Calculated properties

gaseous CuF(OH), name: fluoro(hydroxo)copper / ωB97X-D3(BJ) / Cu-F distance: 1.735 Å / Cu-O distance: 1.733 Å / F-Cu-O angle: 178 degrees
gaseous CuF(dmap)⁻, singlet, anion of: (1-dimethylamino-2-propoxo)fluorocopper / ωB97X-D3(BJ) / Cu-F distance: 1.844 Å / Cu-O distance: 1.874 Å / Cu-N distance: 2.616 Å / F-Cu-N angle: 104 degrees / F-Cu-O angle: 177 degrees / N-Cu-O angle: 79 degrees
gaseous CuF⁺, doublet, cation of: copper monofluoride / ωB97X-D3(BJ) / Cu-F distance: 1.695 Å